At the PBEsol ΔSCF on r2SCAN+rVV10 geometries level, an N atom (in C4H12N2Sn; bonded to 2 C and Sn) of the adsorbed product of the step O-H* + O-Sn(NMe2)3* → (O)2Sn(NMe2)2* + HNMe2 (earlier: Sn(NMe2)4 binds at O-H and loses NMe2 as HNMe2) on hydroxylated monoclinic HfO2(-111), with 2.3 terminal OH and 2.3 bridging OH per nm² (coverage 0.76 per nm²) (remark: its lab check passed, but had no case like this; the product may have lower forms) shows a N 1s binding energy (referenced to the vacuum level of the adsorbate-free surface, calibrated to one measured line) of 403.67 eV.

According to r2SCAN+rVV10, one triplet O2 molecule in GeSe2 glass (at one cell's bottleneck, centred 2.12 Å from the nearest atom of the undisturbed glass, closest contact O to Se 2.76 Å) (remark: a learned potential made the glass; the search can miss sites where the gas takes an electron or reacts; the top is approximate, as no saddle converged) has a hop distance over the barrier of 2.3 Å, a Δr_max of the glass atoms (initial to final state of the jump) of 0.8 Å, a ΔE‡ for that one hop from the shallower to the deeper site (coarser settings) of 0.02 eV and a saddle-point energy of that single hop relative to its lower-energy endpoint (lower-precision settings) of 0.07 eV.

At the DFT-PBEsol level, the band of the Si-O stretch of O bonded to Hf and Si (mixed with the Hf-O stretch of O bonded to Hf and Si; one mode per cell) at the reacting site after the step Hf-O-H* + AlMe3 → Hf-O-AlMe2* + CH4 (earlier: HfCl4 binds at O-H and loses Cl as HCl, then H2O replaces the grafted group's Cl with OH, releasing HCl (three times)) on alpha-cristobalite SiO2 (101) surface carrying 4.9 × 10¹⁴ single silanols/cm² (1.6 nm² cell) (remark: not checked against measurements; the product may have lower forms; rough, from few k-points) shows a total in-plane IR intensity per cell (both components added) of 100 km/mol.

At the DFT-HSE06 level, an In dangling bond (backed by two P and one O) with added OH near the interface of Al2O3 on In-terminated InP(001) (0.3 Å into the InP from interface 2, the lower cation-terminated (001) face of InP against Al2O3) (remark: one site in one model; the passivant also bonds to other atoms) shows a net magnetic moment (spin only) in charge state 0 of 0.00 μB.

At the DFT-r2SCAN level, an O atom (bonded to 1 Ga and 3 Zn; 2.87 Å from the defect) at an O vacancy holding one H (charge +1; as H on metal; the missing O was bonded to 1 Ga and 3 Zn; nearest metals Ga at 1.8 Å, Zn at 2.0 Å, Zn at 2.3 Å, Zn at 3.1 Å and Ga at 3.4 Å) in amorphous Ga-Zn oxide (Ga:Zn = 1:2) (remark: such values missed their lab check; a learned potential made the glass; includes a lasting rearrangement of the glass) shows a ¹⁷O NMR quadrupolar coupling parameter C_Q of -2.91 MHz and an electric field gradient asymmetry parameter of 0.35.

At the r2SCAN+rVV10//rev-vdW-DF2 level, Ni(Me-amd)2 adsorbed on Ni/Si-terminated NiSi(111) precovered with 3.9 CH3 per nm² (1.54 nm² cell, Me-amd: N,N'-dimethylacetamidinate) (remark: the same calculation in rev-vdW-DF2 missed its lab check on clean surfaces; the layer rearranges into a higher form than its reference, and a lower one may exist) shows an adsorption energy E_ads (negative = bound) of -3.52 eV and a coverage-induced change in adsorption energy from the clean surface (positive if weaker) of 1.82 eV.

At the DFT-HSE06 level, a C–Mg defect pair (C_Al–Mg_Al) in alpha-Al2O3 (charge +2, spin 1, about C1 symmetry, nucleus: C with 3 O at 1.29 to 1.30 Å, part of the defect, 2.83 Å from the atom with the most spin) shows an isotropic HFCC for ¹³C of -0.07 MHz, a dipolar ¹³C hyperfine coupling constant T (A∥ = a_iso + 2T) of 0.56 MHz, a Voronoi spin population of the atom of 0.001 electrons and a spin-up minus spin-down p occupation in the atom's PAW sphere of 0.001 electrons.

At the LAK on r2SCAN geometries level, heavily doped AlSb (F-43m) with 1.56% substitution of Al by Zn ([Zn] = 2.7×10²⁰ cm⁻³) (periodic array of neutral dopants, at the undoped r2SCAN+rVV10 lattice, no spin-orbit coupling) (remark: not checked against measurements) shows a L-valley energy relative to the conduction band minimum in the undoped host of 0.216 eV, a doping-induced shift of the L valley relative to the conduction band edge of -0.005 eV, a height of the zone-center valley above the bottom of the conduction band in the pure host of 0.706 eV and a doping-induced shift of the Γ valley relative to the conduction band edge of -0.006 eV.

According to r2SCAN+rVV10, the reaction AsH2C(CH3)3(g) → AsHC(CH3)3* + H* (dissociative adsorption; AsHC(CH3)3 goes to the Al atom and H to the Sb atom) at two bonded surface atoms (bare Al and bare Sb) on clean AlSb(110) (1.61 nm² cell) has a Bader charge of the reacting Sb atom at the transition state of -1.31 e, a Bader charge of the reacting Al atom at the transition state of 1.83 e, a Bader charge of the reacting As atom at the transition state of -0.03 e and a Bader charge of the reacting H atom at the transition state of -0.10 e.

At the PBEsol on HSE06 geometries level, a Fe–Ge defect pair (Fe_Ga–Ge_Ga) in beta-Ga2O3 [C2/m, monoclinic] (charge 0, spin 2, on the Ga site with 4 O at a mean 1.84 Å and the Ga site with 6 O at a mean 2.00 Å, about C1 symmetry, nucleus: Fe with 6 O at 2.00 to 2.20 Å, part of the defect and with the most spin) (remark: transition-metal guests' couplings missed their lab check; the orbital term is left out, and may be large) shows an isotropic component of the ⁵⁷Fe A tensor of -18.7 MHz and an anisotropic ⁵⁷Fe hyperfine coupling constant b (A∥ = a + 2b) of 4.51 MHz.

At the r2SCAN ΔSCF on r2SCAN+rVV10 geometries level, an F atom (in a molecule with no bond to the surface; bonded to Cl) of intact adsorbed ClF3 on amorphous InGaZnO4 with 6.9 OH per nm² (coverage 0.86 per nm²) (remark: its lab check passed, but had no case like this; one small patch, and a learned potential made the glass; the surface is metastable, as it has a lower form; at best metastable, as a reacted form is lower; less sure, as electrons probably drifted into a level that the hole pulls down) shows a F 1s binding energy (referenced to the vacuum level of the adsorbate-free surface, calibrated to one measured line) of 689.89 eV.

At the harmonic transition-state theory on optB88-vdW//rev-vdW-DF2 level, the reaction Al(N(CH3)2)3* → Al(N(CH3)2)2* + N(CH3)2* on Al/Sc-terminated Al3Sc(111) precovered with 2.0 acac per nm² (2.03 nm² cell, acac: acetylacetonate) (remark: the same calculation in rev-vdW-DF2 missed its lab check on clean surfaces' barriers; may be too fast, as any rise to the separated fragments isn't counted) shows a common logarithm of the reaction probability per surface collision from the gas phase at 300 °C, layer blocking not included of 0.0.

According to HISS, Bi replacing Zr (Bi_Zr) in monoclinic ZrO2 (net spin 1 μB at charge 0 and 0 μB at charge -1) (remark: one charge is never the lowest (negative U); such values missed their lab check) has an E_rel (q = 0, from the q = -1 geometry) of 0.98 eV, a Huang–Rhys factor on the q = 0 potential energy surface, starting from the q = -1 structure of 16, an effective phonon energy ħΩ in charge state 0, along the 0/-1 configuration coordinate of 55 meV, an E_rel (q = -1, from the q = 0 geometry) of 1.07 eV, a Huang–Rhys factor on the q = -1 potential energy surface, starting from the q = 0 structure of 18 and an effective phonon energy ħΩ in charge state -1, along the 0/-1 configuration coordinate of 55 meV.

At the rev-vdW-DF2 level, c-[CCHCHCHCHCH]* → CHCHCHCHCCH* on W(110) shows a breaking C–C bond length in the transition state of 1.99 Å, a ν‡ (magnitude of the imaginary frequency, fixed slab) of 382 1/cm, a q_ads(TS), net Bader charge of -1.67 e and a zero-point energy contribution to the forward activation barrier of -0.10 eV.

According to HSE06 ΔSCF on r2SCAN geometries, the nearest metal to an H on metal at interstitial H (charge -1) in amorphous 4:1:1 indium-gallium-zinc oxide (remark: not checked against measurements; a learned potential made the glass; without the cell's charged background, about 0.2 eV higher per unit of positive charge; some sites include a lasting rearrangement of the glass; most sites probably have a lower form) has a mean Zn 2p core-level binding-energy shift over 10 Zn sites (relative to the Zn mean in the defect-free film) of 0.01 eV, a lower end of the range of Zn 2p binding-energy shifts ΔEb at 10 Zn sites (zero at the Zn mean of the film without defects) of -0.28 eV, a Zn 2p chemical shift with respect to the average Zn 2p binding energy in the defect-free film, highest of 10 sites where that atom is zinc of 0.35 eV, a Zn 2p core-level shift (CLS) from the mean Zn 2p binding energy of the defect-free film, averaged over the 7 sites with 3 O and 1 H nearest neighbours of -0.07 eV and a Zn 2p core-level shift (CLS) from the mean Zn 2p binding energy of the defect-free film, averaged over the 3 sites with 4 O and 1 H nearest neighbours of 0.17 eV.

According to HSE06 at r2SCAN's lattice, a H–H defect pair (H_i–H_i) in GaP (charge 0, D2d symmetry, local vibrational mode: the highest of 3, mainly a stretch of H-H) has a harmonic frequency calculated in the 64-atom host supercell with one k-point of 4130 1/cm.

At the rev-vdW-DF2 level, loss of one H atom from adsorbed HCO to the surface, forming CO* and H*, on Al-terminated Ni2Al3(10-11) (remark: this method missed its lab check; a much lower path may exist) shows an activation energy from the adsorbed reactant of 1.72 eV.

At the HSE06 on r2SCAN geometries level, a Zn atom (neighbours O at 1.94, 1.95 and 1.95 Å; H at 1.65 Å; nearest metal Zn at 2.85 Å; 1.65 Å from the defect) at an O vacancy holding two H (charge 0; as two H on metals; the missing O was bonded to 2 In and 2 Zn; nearest metals Zn at 2.1 Å, Zn at 2.1 Å, In at 2.2 Å, In at 2.8 Å and Zn at 3.2 Å) in amorphous In-Zn mixed oxide with a molar In-to-Zn ratio of 1:5 (remark: such values missed their lab check; a learned potential made the glass; the sign means little, as η is near 1) shows a ⁶⁷Zn quadrupolar coupling constant C_Q of -12.8 MHz and an electric field gradient asymmetry parameter of 0.84.

At the r2SCAN+rVV10 level, the ligand transfer F* + Sn(acac)2 → acac* + SnF(acac), which hands acac to the added Hf atom (originally bonded to 6 F) on HfF4(100) with a single HfF4 unit added (1.52 nm² cell) (remark: this method missed its lab check on barriers; a lower path may exist) shows an activation barrier relative to the adsorbed state of 0.08 eV, a transition-state energy relative to the separated reactants of -1.60 eV and an energy barrier of the back reaction from the adsorbed products of 0.95 eV.

According to HSE06 on r2SCAN geometries, a Ga atom (with a share of the trapped electrons; neighbours O at 1.84, 1.90 and 1.93 Å; nearest metal Ga at 2.62 Å; 1.62 Å from the defect) at an O vacancy with one H 2.3 Å away (charge -1; as H on metal; the missing O was bonded to 1 In and 3 Ga; the metals nearest to the vacant site are Ga at 1.6 Å, Ga at 1.7 Å, Ga at 2.3 Å, In at 2.7 Å and Ga at 3.3 Å) in amorphous In-Ga mixed oxide with a molar In-to-Ga ratio of 1:2 (remark: such values missed their lab check; a learned potential made the glass; metals trap two of the electrons, and in HSE06 such forms are almost never as stable as charge +1) has a ⁷¹Ga quadrupole coupling C_Q (eQV_zz/h) of -13.1 MHz and an electric field gradient asymmetry parameter of 0.81.

According to RPBE on r2SCAN geometries, Zr migration by the vacancy mechanism in ZrC [Fm-3m] (self-diffusion, rich limits set by the pure elements or spontaneous vacancies, ignoring other compounds) (remark: the same calculation in r2SCAN missed its lab check; a lower resting form isn't counted; diffusion in real samples may be far faster) has an activation energy of diffusion with equilibrium vacancies, Zr-rich of 10.96 eV and an activation energy of diffusion with equilibrium vacancies, C-rich of 10.09 eV.

According to DFT-PBEsol, diffusion of the pair of substitutional Cu and a vacancy on Ni sites along the Σ5 (210)[001] symmetric tilt grain boundary in CsCl-type NiAl (remark: not checked against measurements) has a segregation energy referenced to the identical defect in bulk NiAl (negative values favor segregation) of -0.32 eV.

According to r2SCAN+rVV10, a shorted capacitor of tetragonal (P4mm) BaTiO3 (001) between Pt(001) electrodes (17 cation planes thick, ending in TiO2, fcc Pt strained to fit the film, abrupt single-domain model, with Al in place of all the outermost cations at its top interface, polarized toward the top interface) (remark: not checked against measurements; carriers spilled into the film in r2SCAN+rVV10, so barriers and fields reflect a pinned band edge, not the interface) has a normal component of the zero-field polarisation for the structure at the film's mid-thickness of 27.8 μC/cm² and an electric displacement D at the film center of 26.9 μC/cm².

At the DFT-r2SCAN level, Ti replacing Nb (Ti_Nb) in NbN [P-6m2, hexagonal] (rich limits set by the pure elements or spontaneous vacancies, ignoring other compounds) (remark: not checked against measurements) shows a dissolution energy of Ti from bulk Ti (Nb-rich) of -0.55 eV and a dissolution energy of Ti from bulk Ti (N-rich) of -3.21 eV.